{"formula": "TiPdPt14", "sg": "P4/mmm", "xc": "r2SCAN", "orbital-resolved DOS at EF for Ti 3d (eV⁻¹ per Ti atom)": 0.39, "orbital-resolved DOS at EF for Pd 4d (eV⁻¹ per Pd atom)": 1.19, "orbital-resolved DOS at EF for Pt 5d (eV⁻¹ per Pt atom)": 1.30}
{"formula": "HfTiInC", "sg": "P63mc", "xc": "r2SCAN", "orbital-resolved DOS at EF for Hf 5d (eV⁻¹ per Hf atom)": 0.34, "orbital-resolved DOS at EF for Ti 3d (eV⁻¹ per Ti atom)": 0.50, "orbital-resolved DOS at EF for In 5s (eV⁻¹ per In atom)": 0.030, "orbital-resolved DOS at EF for In 5p (eV⁻¹ per In atom)": 0.098, "orbital-resolved DOS at EF for C 2p (eV⁻¹ per C atom)": 0.023}
{"formula": "BiMnCr2O8", "sg": "Cmmm", "xc": "r2SCAN+U", "orbital-resolved DOS at EF for Bi 6s (eV⁻¹ per Bi atom)": 0.004, "orbital-resolved DOS at EF for Bi 6p (eV⁻¹ per Bi atom)": 0.008, "orbital-resolved DOS at EF for Mn 3d (eV⁻¹ per Mn atom)": 0.050, "orbital-resolved DOS at EF for Cr 3d (eV⁻¹ per Cr atom)": 0.45, "orbital-resolved DOS at EF for O 2p (eV⁻¹ per O atom)": 0.14}
{"formula": "SrNi2P4", "sg": "I4/mmm", "xc": "r2SCAN", "orbital-resolved DOS at EF for Sr 4d (eV⁻¹ per Sr atom)": 0.13, "orbital-resolved DOS at EF for Ni 3d (eV⁻¹ per Ni atom)": 0.46, "orbital-resolved DOS at EF for P 3p (eV⁻¹ per P atom)": 0.21}
{"formula": "Sc3N2", "sg": "R-3m", "xc": "r2SCAN", "orbital-resolved DOS at EF for Sc 3d (eV⁻¹ per Sc atom)": 0.78, "orbital-resolved DOS at EF for N 2p (eV⁻¹ per N atom)": 0.037}
{"formula": "Ga3Sn", "sg": "I4/mmm", "xc": "r2SCAN", "orbital-resolved DOS at EF for Ga 4s (eV⁻¹ per Ga atom)": 0.12, "orbital-resolved DOS at EF for Ga 4p (eV⁻¹ per Ga atom)": 0.26, "orbital-resolved DOS at EF for Sn 5s (eV⁻¹ per Sn atom)": 0.079, "orbital-resolved DOS at EF for Sn 5p (eV⁻¹ per Sn atom)": 0.36}
{"formula": "HfIrPdZn", "sg": "F-43m", "xc": "r2SCAN", "orbital-resolved DOS at EF for Hf 5d (eV⁻¹ per Hf atom)": 0.57, "orbital-resolved DOS at EF for Ir 5d (eV⁻¹ per Ir atom)": 0.43, "orbital-resolved DOS at EF for Pd 4d (eV⁻¹ per Pd atom)": 0.28, "orbital-resolved DOS at EF for Zn 3d (eV⁻¹ per Zn atom)": 0.009}
{"formula": "Ni3Pd12Zn", "sg": "P4/mmm", "xc": "r2SCAN", "orbital-resolved DOS at EF for Ni 3d (eV⁻¹ per Ni atom)": 1.88, "orbital-resolved DOS at EF for Pd 4d (eV⁻¹ per Pd atom)": 1.00, "orbital-resolved DOS at EF for Zn 3d (eV⁻¹ per Zn atom)": 0.009}
{"formula": "Ti2O", "sg": "Cmcm", "xc": "r2SCAN", "orbital-resolved DOS at EF for Ti 3d (eV⁻¹ per Ti atom)": 0.47, "orbital-resolved DOS at EF for O 2p (eV⁻¹ per O atom)": 0.036}
{"formula": "CuAmSe2", "sg": "P3m1", "xc": "r2SCAN", "orbital-resolved DOS at EF for Cu 3d (eV⁻¹ per Cu atom)": 0.18, "orbital-resolved DOS at EF for Am 6d (eV⁻¹ per Am atom)": 0.13, "orbital-resolved DOS at EF for Am 5f (eV⁻¹ per Am atom)": 1.81, "orbital-resolved DOS at EF for Se 4p (eV⁻¹ per Se atom)": 0.33}
{"formula": "Mo2Ga", "sg": "I4/mmm", "xc": "r2SCAN", "orbital-resolved DOS at EF for Mo 4d (eV⁻¹ per Mo atom)": 1.17, "orbital-resolved DOS at EF for Ga 4s (eV⁻¹ per Ga atom)": 0.018, "orbital-resolved DOS at EF for Ga 4p (eV⁻¹ per Ga atom)": 0.082}
{"formula": "Y2Ni6SiB", "sg": "R-3m", "xc": "r2SCAN", "orbital-resolved DOS at EF for Y 4d (eV⁻¹ per Y atom)": 0.48, "orbital-resolved DOS at EF for Ni 3d (eV⁻¹ per Ni atom)": 0.74, "orbital-resolved DOS at EF for Si 3p (eV⁻¹ per Si atom)": 0.79, "orbital-resolved DOS at EF for B 2p (eV⁻¹ per B atom)": 0.19}
{"formula": "Zr2Ni2Si", "sg": "C2/c", "xc": "r2SCAN", "orbital-resolved DOS at EF for Zr 4d (eV⁻¹ per Zr atom)": 1.14, "orbital-resolved DOS at EF for Ni 3d (eV⁻¹ per Ni atom)": 0.53, "orbital-resolved DOS at EF for Si 3p (eV⁻¹ per Si atom)": 0.35}
{"formula": "NiPtSi2", "sg": "P4mm", "xc": "r2SCAN", "orbital-resolved DOS at EF for Ni 3d (eV⁻¹ per Ni atom)": 0.27, "orbital-resolved DOS at EF for Pt 5d (eV⁻¹ per Pt atom)": 0.17, "orbital-resolved DOS at EF for Si 3p (eV⁻¹ per Si atom)": 0.17}
{"formula": "Ti2Mo4Si5", "sg": "Ibam", "xc": "r2SCAN", "orbital-resolved DOS at EF for Ti 3d (eV⁻¹ per Ti atom)": 1.03, "orbital-resolved DOS at EF for Mo 4d (eV⁻¹ per Mo atom)": 0.80, "orbital-resolved DOS at EF for Si 3p (eV⁻¹ per Si atom)": 0.092}
{"formula": "UNb2O7", "sg": "Cmcm", "xc": "r2SCAN+U", "orbital-resolved DOS at EF for U 6d (eV⁻¹ per U atom)": 0.001, "orbital-resolved DOS at EF for U 5f (eV⁻¹ per U atom)": 0.049, "orbital-resolved DOS at EF for Nb 4d (eV⁻¹ per Nb atom)": 0.081, "orbital-resolved DOS at EF for O 2p (eV⁻¹ per O atom)": 0.003}
{"formula": "V2W3Mo2", "sg": "C2/m", "xc": "r2SCAN", "orbital-resolved DOS at EF for V 3d (eV⁻¹ per V atom)": 0.59, "orbital-resolved DOS at EF for W 5d (eV⁻¹ per W atom)": 0.29, "orbital-resolved DOS at EF for Mo 4d (eV⁻¹ per Mo atom)": 0.27}
{"formula": "La2Zn7Sn", "sg": "P-4m2", "xc": "r2SCAN", "orbital-resolved DOS at EF for La 5d (eV⁻¹ per La atom)": 1.05, "orbital-resolved DOS at EF for La 4f (eV⁻¹ per La atom)": 0.090, "orbital-resolved DOS at EF for Zn 3d (eV⁻¹ per Zn atom)": 0.009, "orbital-resolved DOS at EF for Sn 5s (eV⁻¹ per Sn atom)": 0.021, "orbital-resolved DOS at EF for Sn 5p (eV⁻¹ per Sn atom)": 0.26}
{"formula": "Yb2ZnSe4", "sg": "Fd-3m", "xc": "r2SCAN+rVV10", "orbital-resolved DOS at EF for Yb 5d (eV⁻¹ per Yb atom)": 0.029, "orbital-resolved DOS at EF for Yb 4f (eV⁻¹ per Yb atom)": 1.00, "orbital-resolved DOS at EF for Zn 3d (eV⁻¹ per Zn atom)": 0.005, "orbital-resolved DOS at EF for Se 4p (eV⁻¹ per Se atom)": 0.14}
{"formula": "Sr2Cu3AuGa4", "sg": "P-4m2", "xc": "r2SCAN", "orbital-resolved DOS at EF for Sr 4d (eV⁻¹ per Sr atom)": 0.51, "orbital-resolved DOS at EF for Cu 3d (eV⁻¹ per Cu atom)": 0.11, "orbital-resolved DOS at EF for Au 5d (eV⁻¹ per Au atom)": 0.11, "orbital-resolved DOS at EF for Ga 4s (eV⁻¹ per Ga atom)": 0.050, "orbital-resolved DOS at EF for Ga 4p (eV⁻¹ per Ga atom)": 0.57}
{"formula": "Rb4KCd3F12", "sg": "Im-3m", "xc": "r2SCAN", "orbital-resolved DOS at EF for Cd 4d (eV⁻¹ per Cd atom)": 0.44, "orbital-resolved DOS at EF for F 2p (eV⁻¹ per F atom)": 0.36}
{"formula": "Y6Pd2Si", "sg": "P-62m", "xc": "r2SCAN", "orbital-resolved DOS at EF for Y 4d (eV⁻¹ per Y atom)": 0.59, "orbital-resolved DOS at EF for Pd 4d (eV⁻¹ per Pd atom)": 0.089, "orbital-resolved DOS at EF for Si 3p (eV⁻¹ per Si atom)": 0.22}
{"formula": "MnCu6Al", "sg": "P-6m2", "xc": "r2SCAN", "orbital-resolved DOS at EF for Mn 3d (eV⁻¹ per Mn atom)": 0.36, "orbital-resolved DOS at EF for Cu 3d (eV⁻¹ per Cu atom)": 0.075, "orbital-resolved DOS at EF for Al 3p (eV⁻¹ per Al atom)": 0.31}
{"formula": "CaNiIrGe2", "sg": "I-4m2", "xc": "r2SCAN", "orbital-resolved DOS at EF for Ca 3d (eV⁻¹ per Ca atom)": 0.29, "orbital-resolved DOS at EF for Ni 3d (eV⁻¹ per Ni atom)": 0.44, "orbital-resolved DOS at EF for Ir 5d (eV⁻¹ per Ir atom)": 0.51, "orbital-resolved DOS at EF for Ge 4s (eV⁻¹ per Ge atom)": 0.033, "orbital-resolved DOS at EF for Ge 4p (eV⁻¹ per Ge atom)": 0.28}